Relaxed structures from a DFT study of interstitial C near the interface of amorphous Al2O3 on amorphous InGaZn4O7

They can include metastable forms and reference structures, such as a clean host or a free molecule. Learned potentials proposed many of the starting structures, and made any amorphous part.

A periodic cell (Al52CGa11In11O155Zn44, charge +3, net moment 1 μB), relaxed in HSE06:
274
Lattice="11 0 0 0 11 0 0 0 25.5228" pbc="T T T"
Al 3.704 1.438 0.015
Zn 0.581 1.323 0.276
O 5.828 4.141 0.28
Al 10.704 4.587 0.287
O 8.637 7.747 0.264
Zn 5.151 8.614 0.379
Ga 6.662 0.47 0.531
Zn 2.191 7.131 0.472
Zn 10.574 7.967 0.585
O 6.978 9.678 0.57
O 3.284 8.905 0.769
In 7.825 5.773 0.911
O 3.01 5.697 1.422
O 6.094 7.112 1.38
Zn 8.653 2.228 1.508
O 4.074 1.961 1.664
O 10.468 1.552 1.866
O 6.896 1.327 2.137
O 10.896 4.484 2.068
O 0.919 7.639 2.116
O 7.824 3.934 2.177
In 7.78 8.455 2.162
Zn 4.53 6.499 2.421
In 5.783 3.135 2.536
Zn 1.358 5.707 2.611
O 8.702 6.579 2.67
Zn 2.469 8.976 2.682
O 1.766 10.759 2.815
O 9.582 9.367 2.925
Zn 10.83 10.883 2.869
Ga 3.114 1.016 3.015
Zn 0.377 2.813 3.164
O 4.886 4.85 3.374
O 3.844 7.905 3.624
Zn 10.532 7.737 3.657
O 6.979 9.571 3.656
O 4.425 0.051 3.826
O 2.24 2.498 3.751
In 8.985 4.797 3.783
Zn 6.356 0.571 3.924
O 5.65 2.469 4.489
O 1.971 5.487 4.465
Zn 5.335 8.891 4.51
Ga 8.692 10.002 4.603
O 10.278 3.372 4.716
O 10.314 0.142 4.806
In 3.381 3.884 4.77
Zn 5.762 5.706 4.929
O 0.951 8.386 4.916
O 10.035 6.25 5.062
Zn 2.633 7.34 5.113
O 7.725 0.378 5.404
O 7.6 5.032 5.364
Zn 0.917 10.281 5.508
O 6.36 7.375 5.6
Zn 4.286 0.484 5.729
O 9.006 8.554 5.668
In 0.431 4.816 5.798
Zn 9.453 1.515 5.989
Ga 8.129 6.872 5.962
O 4.672 4.614 6.146
O 2.448 0.226 6.242
O 5.099 9.753 6.214
In 6.484 3.203 6.286
O 1.895 3.58 6.679
In 10.742 7.872 6.689
O 3.289 7.734 6.873
Zn 6.651 10.802 6.96
O 5.403 1.434 7.062
Zn 1.588 1.655 7.115
O 8.23 2.433 7.191
Zn 5.394 8.175 7.318
O 0.624 6.123 7.475
O 0.736 9.493 7.456
Zn 2.849 9.587 7.474
O 10.754 1.466 7.608
O 8.835 6.981 7.738
Zn 4.719 5.105 8.037
O 6.274 4.016 8.264
Zn 2.39 6.791 8.269
O 6.777 9.575 8.45
Zn 4.273 1.177 8.616
Zn 9.751 2.848 8.584
Ga 2.007 3.847 8.559
O 5.638 6.74 8.569
Zn 0.064 10.834 8.687
O 2.606 2.138 8.935
Zn 7.044 2.347 8.865
Zn 7.313 5.606 8.937
Zn 10.276 5.708 9.007
O 3.876 10.296 8.962
O 3.145 5.125 9.163
In 8.369 8.518 9.232
O 0.424 3.986 9.436
O 8.817 4.464 9.354
O 9.543 10.141 9.729
O 2.353 7.771 9.864
O 5.719 1.383 9.968
O 8.611 2.035 10.106
Zn 5.722 10.222 10.111
O 10.454 7.15 10.274
O 1.205 10.971 10.274
O 7.554 7.064 10.448
Zn 5.543 7.278 10.428
In 2.874 9.614 10.731
Ga 8.598 0.372 10.866
In 2.167 1.692 11.009
Ga 8.452 3.67 11.131
Ga 1.094 7.277 11.072
Zn 3.481 5.104 11.258
O 4.781 8.839 11.274
O 7.228 10.324 11.347
Ga 5.434 2.466 11.407
O 6.629 3.892 11.353
Zn 0.436 4.383 11.41
Zn 10.829 10.005 11.444
O 3.738 3.183 11.597
O 9.63 4.931 11.847
Zn 9.007 6.936 11.759
O 3.485 0.319 11.857
O 1.713 5.776 12.048
O 4.955 6.134 11.958
O 1.209 8.813 12.072
O 9.804 0.42 12.23
O 0.762 2.65 12.193
O 9.406 8.622 12.684
Zn 6.482 5.295 12.774
O 8.464 2.623 12.874
Zn 4.733 7.826 13
Zn 7.76 9.562 13.035
O 5.648 1.616 13.133
Ga 10.203 1.99 13.163
Al 4.146 0.518 13.446
O 8.004 6.2 13.634
Zn 0.024 8.551 13.706
Zn 9.675 5.261 13.798
O 3.002 7.516 13.881
Zn 4.289 3.277 13.979
Al 1.995 6.067 14.012
Ga 7.112 2.431 14.087
Zn 1.607 2.636 14.171
O 2.703 4.428 14.231
O 0.222 6.63 14.238
O 6.329 8.253 14.162
O 6.178 4.065 14.337
O 4.234 9.948 14.33
O 0.23 1.226 14.437
O 3.251 1.634 14.379
O 10.486 3.679 14.387
O 7.182 10.594 14.601
Al 2.855 8.904 14.932
O 1.232 9.594 14.877
Al 7.594 7.276 14.985
Al 5.786 9.695 15.257
Al 0.348 10.969 15.562
O 7.766 1.869 15.731
O 9.077 7.773 15.841
Al 8.111 0.166 15.94
O 9.686 10.393 15.936
O 4.373 5.713 15.993
O 1.832 6.025 16.012
O 4.536 3.264 16.122
Al 10.705 3.737 16.097
Al 2.959 4.439 16.111
Al 5.869 4.734 16.051
Al 0.16 6.681 16.057
O 1.458 3.259 16.249
O 6.942 6.317 16.325
O 5.269 0.091 16.543
O 10.054 5.384 16.569
O 3.193 8.399 16.584
O 6.425 8.899 16.725
Al 4.725 1.727 16.946
Al 9.722 8.944 16.942
O 7.313 4.098 17.041
O 0.828 0.492 17.095
O 0.31 8.162 17.085
O 9.805 2.808 17.222
Al 3.473 6.526 17.34
Al 8.427 5.405 17.448
Al 1.544 1.971 17.48
Al 7.901 2.465 17.501
O 7.719 0.069 17.703
Al 6.421 7.495 17.831
Al 1.907 8.647 17.788
O 3.217 1.494 17.871
O 3.078 4.738 17.902
Al 6.067 10.29 17.974
O 6.04 2.248 18.089
O 5.006 6.594 18.405
O 2.396 7.203 18.615
O 9.387 9.359 18.645
O 7.775 6.626 18.667
O 2.174 10.005 18.839
O 1.02 2.94 18.871
O 9.144 4.581 19.034
O 8.725 1.913 19.102
Al 10.13 3.059 19.053
O 5.943 8.874 19.078
Al 8.903 0.138 19.208
Al 3.257 0.347 19.225
O 5.023 0.189 19.39
Al 2.357 4.165 19.35
Al 5.448 3.011 19.503
O 3.735 3.022 20.015
Al 5.094 5.981 20.03
Al 9.91 8.37 19.993
O 6.184 4.564 20.084
O 1.094 5.284 20.064
Al 8.265 5.633 20.106
O 10.607 0.22 20.244
O 0.637 8.381 20.162
Al 1.991 6.97 20.309
Al 1.101 10.115 20.375
Al 4.982 8.723 20.541
O 7.7 10.907 20.522
O 3.493 5.647 20.608
O 9.414 6.827 20.712
O 2.339 0.418 20.76
Al 6.072 0.441 20.889
O 10.516 3.003 20.935
O 3.268 8.399 20.977
O 5.972 2.246 21.058
O 5.806 7.201 21.162
Al 0.507 4.368 21.404
O 9.247 9.128 21.467
Al 10.764 1.394 21.642
O 5.314 10.016 21.668
Al 3.87 2.759 21.793
O 7.908 5.105 21.819
Al 6.521 3.854 21.865
O 2.2 3.723 22.027
O 1.798 6.697 22.131
Al 8.386 10.524 22.14
Al 9.095 7.555 22.281
Al 3.275 5.41 22.437
O 0.876 10.1 22.388
Al 2.338 0.313 22.546
O 4.801 4.157 22.465
O 9.325 1.02 22.588
O 3.935 1.207 22.651
Al 2.918 8.126 22.736
O 10.63 4.951 22.849
O 6.847 0.37 22.938
O 1.092 1.63 22.916
Al 5.885 7.279 22.996
O 7.651 3.214 23.177
O 4.163 6.877 23.151
O 7.665 7.469 23.239
Al 8.893 4.537 23.257
O 10.487 7.654 23.321
Al 5.088 10.611 23.362
O 3.27 9.895 23.466
Al 7.985 1.575 23.608
Al 10.688 9.419 23.565
Al 0.804 6.432 23.656
Al 1.676 3.211 23.762
O 8.899 9.804 23.798
O 2.19 5.101 23.977
O 5.834 8.851 24.022
O 6.228 5.756 24.33
O 1.929 7.945 24.251
Al 7.702 8.763 24.599
O 3.17 2.851 24.69
C 5.514 4.95 24.936
O 5.098 0.458 25.035
Al 2.195 9.664 25.041
O 0.447 3.167 25.073
O 9.046 4.719 25.06
O 0.345 9.67 25.211
O 8.064 1.426 25.32
O 2.255 0.438 25.425
O 0.325 6.181 25.404
Zn 3.305 4.548 25.507

A periodic cell (Al52CGa11In11O155Zn44, charge +4), relaxed in HSE06:
274
Lattice="11 0 0 0 11 0 0 0 25.5228" pbc="T T T"
O 2.259 0.401 0.038
Al 3.69 1.435 0.054
Zn 0.581 1.329 0.226
Al 10.724 4.573 0.296
O 8.638 7.75 0.278
Zn 2.232 7.059 0.407
Zn 5.155 8.638 0.414
Ga 6.672 0.481 0.509
Zn 10.585 7.936 0.519
O 6.111 4.439 0.567
O 7.013 9.701 0.58
O 3.265 8.888 0.783
In 7.817 5.763 0.877
O 3.016 5.658 1.406
Zn 8.69 2.21 1.511
O 6.079 7.247 1.504
O 4.095 1.929 1.709
O 10.515 1.528 1.875
O 6.897 1.325 2.122
O 10.936 4.469 2.084
O 0.923 7.628 2.105
In 7.785 8.461 2.172
O 7.94 3.847 2.288
Zn 4.518 6.482 2.382
In 5.839 3.182 2.48
Zn 1.418 5.678 2.563
Zn 2.464 8.917 2.642
O 8.703 6.564 2.663
Zn 10.803 10.869 2.823
Ga 3.146 0.998 3.044
O 9.602 9.336 3.004
O 1.775 10.7 3.076
Zn 0.393 2.813 3.171
O 4.904 4.862 3.406
Zn 10.578 7.684 3.589
O 3.868 7.904 3.65
O 7.039 9.604 3.716
O 2.253 2.464 3.803
In 9.014 4.804 3.787
O 4.469 0.023 3.87
Zn 6.414 0.585 3.885
O 5.677 2.45 4.466
O 1.99 5.514 4.475
Zn 5.35 8.923 4.456
In 3.405 3.909 4.716
Ga 8.752 9.996 4.657
O 10.358 0.153 4.819
O 10.313 3.396 4.763
Zn 5.778 5.75 4.917
O 1.01 8.399 4.901
O 10.015 6.327 5.087
Zn 2.688 7.348 5.118
Zn 1.141 10.36 5.177
O 7.785 0.412 5.443
O 7.608 5.049 5.378
O 6.374 7.4 5.648
Zn 4.348 0.545 5.733
In 0.448 4.867 5.795
O 8.975 8.635 5.873
Zn 9.49 1.53 5.984
Ga 8.16 6.88 5.992
O 4.697 4.596 6.138
O 2.505 0.259 6.238
In 6.512 3.238 6.219
O 5.153 9.775 6.21
In 10.817 7.979 6.623
O 1.883 3.604 6.689
O 3.37 7.779 6.91
Zn 1.559 1.675 7.043
Zn 6.708 10.809 6.959
O 5.449 1.444 7.102
O 8.223 2.457 7.195
Zn 5.395 8.207 7.314
O 0.628 6.211 7.454
O 0.813 9.503 7.523
Zn 2.795 9.631 7.499
O 10.739 1.489 7.607
O 8.736 6.882 7.804
Zn 4.7 5.077 8.01
O 6.315 4.052 8.247
Zn 2.388 6.807 8.269
O 6.703 9.496 8.428
O 5.635 6.727 8.538
Zn 4.249 1.193 8.624
Zn 9.766 2.87 8.605
Ga 1.998 3.837 8.557
Zn 0.06 10.845 8.669
Zn 7.025 2.34 8.835
O 2.57 2.118 8.927
Zn 7.333 5.627 8.906
Zn 10.262 5.748 8.959
O 3.877 10.296 8.983
O 3.145 5.124 9.139
In 8.378 8.489 9.224
O 0.397 4.032 9.402
O 8.804 4.476 9.373
O 9.497 10.157 9.666
O 2.359 7.748 9.887
O 5.717 1.388 9.96
O 8.58 2.04 10.086
Zn 5.674 10.214 10.108
O 10.411 7.167 10.267
O 1.172 10.966 10.286
O 7.517 7.049 10.436
Zn 5.511 7.248 10.425
Ga 8.561 0.37 10.824
In 2.832 9.599 10.752
In 2.153 1.686 11.02
Ga 8.412 3.657 11.15
Ga 1.059 7.269 11.066
O 6.591 3.899 11.341
Zn 3.443 5.095 11.276
O 4.77 8.822 11.26
O 7.21 10.27 11.286
Ga 5.406 2.467 11.411
Zn 0.399 4.382 11.394
Zn 10.781 10 11.442
O 3.706 3.174 11.531
O 3.495 0.3 11.83
O 9.595 4.923 11.845
Zn 8.967 6.92 11.767
O 4.933 6.135 11.948
O 1.677 5.766 12.028
O 1.17 8.813 12.054
O 9.743 0.414 12.202
O 0.714 2.644 12.154
O 9.381 8.646 12.636
Zn 6.458 5.286 12.785
O 8.431 2.613 12.862
Zn 4.72 7.814 13.025
Zn 7.724 9.563 13.035
O 5.631 1.608 13.122
Ga 10.174 1.984 13.15
Al 4.131 0.504 13.436
O 7.991 6.215 13.614
Zn 10.986 8.552 13.707
Zn 9.65 5.245 13.808
O 2.971 7.512 13.857
Zn 4.279 3.259 14.038
Al 1.961 6.06 14.02
Ga 7.092 2.42 14.1
Zn 1.572 2.64 14.17
O 2.692 4.421 14.203
O 0.176 6.633 14.198
O 6.32 8.259 14.152
O 3.212 1.629 14.322
O 6.166 4.061 14.336
O 4.217 9.936 14.325
O 0.221 1.188 14.378
O 10.466 3.656 14.38
O 7.16 10.597 14.592
Al 2.833 8.889 14.932
O 1.211 9.582 14.858
Al 7.579 7.277 14.994
Al 5.766 9.7 15.276
Al 0.33 10.962 15.545
O 7.758 1.862 15.729
O 9.087 7.773 15.809
Al 8.091 0.157 15.946
O 9.668 10.386 15.921
O 4.349 5.706 15.986
O 1.771 6 15.956
Al 0.109 6.689 16.031
O 4.521 3.248 16.12
Al 10.693 3.736 16.099
Al 2.922 4.449 16.104
Al 5.857 4.737 16.063
O 1.444 3.246 16.229
O 6.922 6.314 16.315
O 5.265 0.085 16.548
O 10.022 5.378 16.544
O 3.179 8.377 16.575
O 6.427 8.89 16.727
Al 9.71 8.943 16.943
Al 4.727 1.722 16.976
O 7.302 4.091 17.032
O 0.814 0.504 17.066
O 0.299 8.157 17.068
O 9.793 2.808 17.22
Al 3.495 6.515 17.369
Al 1.542 1.969 17.481
Al 7.898 2.459 17.509
Al 8.423 5.382 17.468
O 7.71 0.061 17.704
Al 6.419 7.49 17.847
Al 1.893 8.63 17.789
O 3.209 1.48 17.868
O 3.045 4.743 17.884
Al 6.062 10.283 17.998
O 6.043 2.251 18.095
O 5.017 6.561 18.414
O 2.395 7.192 18.61
O 9.372 9.347 18.641
O 7.776 6.617 18.659
O 2.159 10.002 18.818
O 1.017 2.944 18.859
O 9.129 4.569 19.04
O 8.722 1.903 19.099
Al 10.128 3.05 19.064
O 5.926 8.854 19.086
Al 8.899 0.131 19.222
Al 3.255 0.33 19.222
O 5.025 0.187 19.389
Al 2.361 4.171 19.356
Al 5.473 3.015 19.521
O 3.75 3.029 19.998
Al 9.896 8.356 19.994
O 6.215 4.572 20.088
O 1.082 5.277 20.061
Al 8.236 5.615 20.121
Al 5.099 5.972 20.058
O 0.626 8.369 20.134
O 10.598 0.211 20.232
Al 1.975 6.965 20.305
Al 1.089 10.104 20.366
O 7.687 10.894 20.525
O 3.479 5.638 20.588
Al 4.992 8.7 20.578
O 2.325 0.415 20.742
O 9.388 6.819 20.71
Al 6.063 0.442 20.911
O 10.522 2.983 20.933
O 3.262 8.399 20.974
O 5.989 2.248 21.064
O 5.801 7.178 21.199
Al 0.505 4.354 21.404
O 9.252 9.121 21.471
Al 10.771 1.375 21.646
O 5.309 10.013 21.682
Al 3.863 2.761 21.782
O 7.904 5.106 21.848
Al 6.52 3.853 21.901
O 2.195 3.705 22.017
O 1.784 6.699 22.119
Al 8.377 10.511 22.145
Al 9.076 7.542 22.285
O 4.79 4.165 22.437
Al 3.264 5.407 22.422
O 0.874 10.086 22.36
Al 2.346 0.306 22.524
O 9.327 1.006 22.581
O 3.941 1.201 22.619
Al 2.904 8.125 22.732
O 10.629 4.952 22.839
O 6.847 0.367 22.949
O 1.099 1.605 22.932
O 4.134 6.87 23.147
Al 5.873 7.218 23.079
O 7.657 3.206 23.194
Al 8.898 4.529 23.28
O 7.656 7.476 23.251
O 10.475 7.645 23.324
Al 5.086 10.602 23.378
Al 10.68 9.415 23.542
O 3.252 9.91 23.481
Al 8 1.568 23.61
Al 0.786 6.41 23.635
Al 1.684 3.21 23.78
O 8.896 9.8 23.798
O 2.174 5.089 23.958
O 5.817 8.847 24.055
O 1.917 7.946 24.246
O 6.204 5.843 24.476
Al 7.7 8.763 24.608
O 3.138 2.823 24.721
O 5.09 0.466 25.043
O 0.418 3.148 25.054
O 9.085 4.704 25.069
C 5.472 5.042 25.144
Al 2.186 9.655 25.051
O 0.336 9.674 25.195
O 8.094 1.424 25.323
Zn 3.549 4.641 25.299
O 0.339 6.169 25.399

A periodic cell (Al52Ga11In11O155Zn44), relaxed in r2SCAN:
273
Lattice="11 0 0 0 11 0 0 0 25.5228" pbc="T T T"
O 8.587 7.733 0.24
Zn 0.607 1.405 0.275
Al 10.557 4.617 0.312
Zn 2.244 6.977 0.408
Zn 5.142 8.657 0.412
Ga 6.639 0.505 0.542
Zn 10.515 7.86 0.561
O 7.005 9.727 0.59
O 5.501 4.231 0.701
In 7.153 5.545 0.712
O 3.277 8.903 0.824
Zn 8.61 2.303 1.504
O 2.958 5.603 1.46
O 5.995 7.196 1.488
O 3.948 1.847 1.684
O 10.441 1.579 1.866
O 10.781 4.507 2.13
O 0.895 7.607 2.096
In 7.77 8.393 2.14
O 6.856 1.361 2.15
O 7.784 3.95 2.225
Zn 4.429 6.454 2.425
In 5.646 3.181 2.473
Zn 1.33 5.668 2.579
Zn 2.383 8.896 2.66
O 8.826 6.726 2.845
Zn 10.745 10.919 2.833
Ga 3.057 0.953 3.048
O 9.537 9.426 2.96
O 1.689 10.682 3.024
Zn 0.348 2.828 3.167
O 4.814 4.91 3.518
Zn 10.475 7.706 3.551
In 8.975 4.843 3.71
O 3.794 7.895 3.651
O 6.951 9.525 3.678
Zn 6.342 0.521 3.831
O 2.175 2.446 3.807
O 4.414 10.964 3.804
O 5.423 2.445 4.497
O 1.896 5.46 4.482
Zn 5.243 8.952 4.471
Ga 8.675 9.995 4.619
O 10.232 3.362 4.742
O 10.316 0.164 4.835
In 3.371 3.863 4.778
O 0.921 8.371 4.838
Zn 5.701 5.791 4.976
Zn 2.595 7.28 5.086
O 9.964 6.274 5.237
O 7.547 5.017 5.329
Zn 1.044 10.32 5.273
O 7.68 0.416 5.351
Zn 4.375 0.635 5.657
O 6.383 7.409 5.66
In 0.374 4.81 5.833
Zn 9.465 1.581 5.909
O 8.953 8.65 5.853
Ga 8.162 6.862 5.963
O 2.517 0.293 6.159
In 6.474 3.263 6.219
O 4.641 4.625 6.213
O 5.021 9.787 6.234
In 10.797 7.936 6.623
O 1.871 3.578 6.691
O 3.302 7.707 6.831
Zn 6.663 10.779 6.904
Zn 1.556 1.644 7.029
O 5.476 1.458 7.104
O 8.243 2.468 7.139
Zn 5.406 8.166 7.286
Zn 2.97 9.627 7.324
O 0.857 9.524 7.407
O 0.642 6.172 7.507
O 10.755 1.487 7.611
O 8.751 6.891 7.801
Zn 4.723 5.094 8.076
O 6.301 4.027 8.275
Zn 2.416 6.812 8.252
O 6.773 9.593 8.427
Zn 9.731 2.867 8.537
Zn 4.265 1.17 8.581
Ga 2.013 3.838 8.55
O 5.611 6.758 8.585
Zn 0.104 10.822 8.616
Zn 7.013 2.292 8.766
O 2.622 2.131 8.931
Zn 7.338 5.631 8.874
O 3.893 10.29 8.939
Zn 10.277 5.733 8.96
O 3.141 5.118 9.195
In 8.368 8.508 9.187
O 0.429 3.986 9.434
O 8.838 4.469 9.35
O 9.568 10.135 9.686
O 2.41 7.721 9.894
O 5.712 1.373 9.957
O 8.58 2.028 10.057
Zn 5.723 10.222 10.072
O 1.202 10.967 10.249
O 10.458 7.149 10.275
Zn 5.543 7.289 10.428
O 7.547 7.074 10.464
In 2.877 9.613 10.691
Ga 8.602 0.366 10.813
In 2.163 1.699 10.987
Ga 8.446 3.672 11.084
Ga 1.103 7.266 11.064
Zn 3.482 5.113 11.236
O 4.795 8.855 11.284
O 7.234 10.314 11.317
Ga 5.448 2.473 11.383
O 6.628 3.907 11.352
Zn 0.428 4.396 11.375
Zn 10.829 9.998 11.402
O 3.754 3.193 11.63
Zn 9.011 6.934 11.745
O 3.476 0.317 11.848
O 9.625 4.928 11.842
O 4.95 6.136 11.964
O 1.712 5.767 12.056
O 1.207 8.813 12.057
O 9.809 0.423 12.187
O 0.768 2.67 12.186
O 9.401 8.626 12.674
O 8.466 2.62 12.843
Zn 6.496 5.313 12.759
Zn 4.738 7.831 12.996
Zn 7.75 9.56 13.011
O 5.66 1.606 13.117
Ga 10.204 1.993 13.133
Al 4.155 0.511 13.43
O 8.016 6.204 13.631
Zn 0.021 8.564 13.684
Zn 9.677 5.254 13.786
Zn 4.295 3.285 13.93
O 3.004 7.511 13.871
Al 1.991 6.06 13.996
Ga 7.122 2.435 14.07
Zn 1.619 2.633 14.157
O 2.709 4.421 14.215
O 0.216 6.639 14.219
O 6.332 8.245 14.161
O 6.191 4.073 14.319
O 4.245 9.94 14.317
O 0.246 1.213 14.389
O 3.264 1.624 14.378
O 10.482 3.674 14.385
O 7.191 10.585 14.587
O 1.241 9.592 14.848
Al 2.864 8.9 14.926
Al 7.61 7.278 14.989
Al 5.794 9.69 15.264
Al 0.362 10.971 15.535
O 7.787 1.869 15.707
O 9.107 7.777 15.83
Al 8.124 0.164 15.927
O 9.701 10.392 15.91
Al 5.885 4.736 16.043
O 4.382 5.716 15.976
O 1.826 6.014 15.986
Al 0.159 6.691 16.045
O 4.542 3.261 16.089
Al 10.716 3.736 16.1
Al 2.968 4.435 16.101
O 1.471 3.245 16.227
O 6.96 6.317 16.323
O 5.285 0.071 16.529
O 10.067 5.385 16.569
O 3.205 8.409 16.581
O 6.459 8.896 16.727
Al 4.726 1.713 16.907
Al 9.747 8.955 16.939
O 7.333 4.089 17.022
O 0.839 0.499 17.066
O 0.338 8.172 17.077
O 9.816 2.799 17.219
Al 3.503 6.52 17.35
Al 1.569 1.969 17.484
Al 7.91 2.45 17.502
Al 8.443 5.391 17.47
O 7.744 0.075 17.693
Al 1.931 8.659 17.819
O 3.239 1.473 17.854
O 3.09 4.728 17.891
Al 6.45 7.5 17.852
O 6.047 2.227 18.034
Al 6.085 10.299 17.998
O 5.034 6.582 18.389
O 2.422 7.199 18.611
O 9.421 9.363 18.64
O 7.798 6.62 18.678
O 2.189 10.036 18.846
O 1.048 2.954 18.853
O 9.152 4.581 19.028
O 8.732 1.918 19.109
Al 10.154 3.067 19.073
O 5.976 8.865 19.087
Al 8.937 0.147 19.243
Al 3.286 0.365 19.266
O 5.06 0.198 19.392
Al 2.401 4.19 19.386
Al 5.439 2.921 19.486
O 3.729 2.947 20.016
O 6.168 4.493 20.01
Al 5.125 5.931 20.013
Al 9.965 8.362 19.981
O 1.105 5.301 20.068
Al 8.287 5.616 20.146
O 0.69 8.391 20.149
O 10.631 0.268 20.254
Al 2.05 6.965 20.331
Al 1.114 10.14 20.423
O 7.726 10.85 20.528
O 3.509 5.604 20.557
Al 5.058 8.645 20.587
O 9.459 6.814 20.71
O 2.361 0.422 20.793
Al 6.103 0.397 20.941
O 10.542 3.047 20.906
O 6.051 2.186 20.997
O 3.328 8.367 20.966
O 5.868 7.111 21.142
Al 0.564 4.372 21.438
O 9.391 9.168 21.456
Al 10.747 1.468 21.678
O 5.332 9.97 21.682
Al 3.786 2.754 21.837
Al 6.455 3.786 21.798
O 7.865 5.037 21.807
O 2.254 3.754 22.038
O 1.9 6.706 22.144
Al 8.439 10.511 22.166
Al 9.205 7.59 22.264
O 4.786 4.137 22.395
O 0.899 10.111 22.417
O 9.265 1.098 22.549
Al 3.367 5.404 22.472
Al 2.329 0.349 22.605
O 3.958 1.19 22.642
Al 3.007 8.108 22.761
O 6.859 0.323 22.943
O 1.07 1.685 22.923
O 0.083 4.842 23.024
O 4.265 6.874 23.138
Al 6.021 7.143 23.083
O 7.723 7.742 23.065
O 7.333 3.178 23.257
O 10.568 7.627 23.319
Al 5.106 10.544 23.398
O 3.292 9.879 23.485
Al 7.936 1.608 23.611
Al 8 4.781 23.625
Al 10.739 9.399 23.61
Al 0.889 6.371 23.666
Al 1.586 3.437 23.824
O 8.986 9.864 23.824
O 2.437 5.169 24.088
O 6.635 5.781 24.131
O 5.846 8.83 24.085
O 1.997 7.916 24.272
Al 7.736 8.816 24.601
O 3.086 2.825 24.67
O 5.074 0.458 25.038
Al 2.196 9.609 25.081
O 0.417 3.217 25.188
O 8.896 4.691 25.155
O 8.06 1.447 25.327
O 0.362 9.579 25.261
O 2.205 0.396 25.416
O 0.323 6.145 25.41
Al 3.645 1.433 25.52
Zn 3.756 4.48 25.493
